DFT results

## Zr at the Cu Σ3 (112)[1-10] symmetric tilt GB (fcc), solute coverage of one atom per 0.63 nm²
GGA-PBEsol results
remark: only its sign in r2SCAN was checked against measurements
Rice-Wang ΔW_sep per solute, most favorable free-surface site on either side of the fracture (< 0 embrittling): 0.24 eV

## a-InGaZnO4 (low density, 5.53 g/cc), Ga atom (bonded to 5 O; 3.40 Å from the defect) at an O vacancy holding one H (charge +1; as H on metal; the missing O was bonded to 1 Ga and 2 Zn; nearest metals Zn at 2.1 Å, Ga at 2.2 Å, Zn at 2.5 Å, Zn at 3.3 Å and Ga at 3.8 Å)
r²SCAN results
remark: not checked against measurements; a learned potential made the glass; includes a lasting rearrangement of the glass; without the cell's charged background, about 0.2 eV higher per unit of positive charge; with the core hole its sign may differ
ΔE_B(Ga 1s, initial state) with respect to the pristine-film Ga average: -0.14 eV
initial-state chemical shift of the Ga 1s XPS binding energy from the same atom's defect-free value: 0.09 eV

## CuAuSn in I4/mmm, r2SCAN-relaxed structure
LAK results
mean Fermi velocity v_F: 12.0 ×10⁵ m/s

## baddeleyite-type HfO2, chromium atom occupying a hafnium lattice site, charge +2, spin 1, about C1 symmetry, nucleus: Hf with 7 O at 2.03 to 2.24 Å, 3.08 Å from the atom with the most spin
DD-PBE0 on HSE06 geometries results
remark: a lower, rearranged state exists
spin density integrated over the atom's Voronoi cell: 0.006 electrons

## H-capped Si(100)-(2×1) dimer surface, one H per dimer atom, after F substitution of 1.7 H per square nanometre, reaction H(surface) + HF(g) → F(surface) + H2(g), 1.18 nm² slab cell
rev-vdW-DF2//r2SCAN+rVV10 results
remark: r2SCAN+rVV10 missed its lab check on metals
mean energy change of the reaction on going from zero to this coverage: -0.98 eV
average ΔE of reaction over the coverage range from 0.8 per nm² to the present coverage: -0.98 eV

## In-Zn-O in the amorphous phase (In:Zn at. ratio 1:3), O atom (bonded to 4 Zn; 3.77 Å from the defect) at interstitial H (charge -1; as a hydroxyl; nearest metals Zn at 2.2 Å, In at 2.4 Å, Zn at 2.5 Å, In at 2.6 Å and Zn at 2.6 Å)
r²SCAN results
remark: such values missed their lab check; a learned potential made the glass; it may ionize in a larger cell; metals trap two of the electrons, and in HSE06 such forms are almost never as stable as charge +1; includes a lasting rearrangement of the glass
C_Q(¹⁷O): 3.00 MHz
EFG asymmetry parameter η: 0.72

## gas-phase reaction NiBr2 + NH3 → NiBr(NH2) + HBr
PBE0-D3(BJ) results
absolute value of the TS imaginary frequency: 156 cm^-1
N-H distance of the breaking bond at the TS: 1.525 Å
Ni-Br distance of the breaking bond at the TS: 3.913 Å
Br-H distance of the forming bond at the TS: 1.546 Å
Ni-N distance of the forming bond at the TS: 1.817 Å

## surface reaction AlH2(Me-amd)(ads) → AlH2(ads) + Me-amd(ads) on Ru(0001), Me-amd: N,N'-dimethylacetamidinate
RPBE//rev-vdW-DF2 results
remark: this method puts whole depositions too far uphill
ΔE_r (each adsorbed species calculated separately): 1.22 eV

## Y-doped, O-deficient tetragonal ZrO2 (P42/nmc) with Y on 12.5% of cation sites and compensating vacancies on 3.12% of O sites, in-plane cell vectors of the polar phase's (111) plane scaled by +2% biaxial strain, own orientation of lowest energy, one special quasi-random Zr28Y4O62 cell
HSE06 on r2SCAN+rVV10 geometries results
remark: not checked against measurements; the tetragonal cell is distorted, and is tetragonal only on average
computed VBM–CBM gap (counting any defect levels): 5.47 eV

## CH3CHCH2N(CH3)CH3 adsorbed on Al-terminated theta-CuAl2(001)
RPBE//rev-vdW-DF2 results
remark: the same calculation in rev-vdW-DF2 missed its lab check
formation energy (gas-phase references: CH4, NH3, H2): 4.87 eV

## PtAl in P213, Pt on Al's site paired with one Al vacancy
r²SCAN results
remark: this method missed its lab check on diffusion in compounds
migration barrier E_m: 1.23 eV
Q (formation plus migration), stoichiometric crystal at 300 °C: 4.09 eV

## YPdZn in Pnma, at the r2SCAN equilibrium geometry, lattice constants ordered b < a < c
r²SCAN results
G/A (ballistic) across (001): 0.288 ×10¹⁵ S/m²
G/A (ballistic) across (100): 0.442 ×10¹⁵ S/m²
G/A (ballistic) across (010): 0.594 ×10¹⁵ S/m²
G/A (ballistic) across (110): 0.600 ×10¹⁵ S/m²
G/A (ballistic) across (101): 0.383 ×10¹⁵ S/m²
G/A (ballistic) across (011): 0.544 ×10¹⁵ S/m²

## α-cristobalite SiO2(101) with 4.9 single silanols per nm², C atom (in C12H14Hf; bonded to 3 C and Hf; one of 2 alike) of the adsorbed product of the step O-Hf(MeCp)2(OMe)* + H → O-Hf(MeCp)2* + MeOH (earlier: Hf(MeCp)2Me(OMe) binds at O-H and loses Me as CH4), coverage 0.61 per nm²
HSE06 ΔSCF on r2SCAN+rVV10 geometries results
remark: not checked against measurements; the product may have lower forms
core-level C 1s binding-energy shift (relative to C bonded to 3 C and Hf in gaseous Hf(MeCp)2Me(OMe)): 0.03 eV

## amorphous In-Ga-Zn-O (In:Ga:Zn = 4:1:1), H atom (neighbours Zn at 1.91 Å (which has 4 O), In at 2.10 Å (5 O), In at 2.10 Å (5 O); nearest O at 2.58 and 2.66 Å) at an O vacancy holding one H (charge +1; as H on metal; the missing O was bonded to 3 In and 1 Zn; nearest metals Zn at 1.9 Å, In at 2.1 Å, In at 2.2 Å, In at 2.4 Å and In at 3.6 Å)
LAK on r2SCAN geometries results
remark: such values missed their lab check, which had only other elements; a learned potential made the glass
²H quadrupole coupling constant C_Q: -0.016 MHz
EFG asymmetry parameter η: 0.52

## NiSi in Pnma, ruthenium atom occupying a nickel lattice site
GGA-PBEsol results
remark: not checked against measurements
formation energy relative to the most stable Ru site in the extreme Ni-rich limit, where a native defect has zero formation energy: 0.00 eV
formation energy relative to the most stable Ru site in the extreme Si-rich limit, where a native defect has zero formation energy: 0.00 eV
defect formation energy relative to the lowest-energy Ru site, with chemical potentials halfway between their extremes: 0.00 eV

## InAs, fluorine atom occupying an arsenic lattice site, neutral, F relaxed off-center, resembling a vacancy-interstitial pair
PBEsol (partly with r2SCAN force constants) + T-matrix and Boltzmann transport results
remark: the same calculation in r2SCAN missed its lab check; the host's gap nearly or wholly closes in this functional; rough, as an atom is too loosely held to be harmonic
number density of defects degrading the 300 K lattice thermal conductivity by 10%: 2.5e+18 cm^-3
number density of defects degrading the 300 K lattice thermal conductivity by 50%: 4.2e+19 cm^-3